HSE06 run on AlGaTe2 (space group P4/mmm) (remark: doubtful) finished: formation energy referenced to the Fm-3m phases of GaTe and AlTe = -16.43 meV atom⁻¹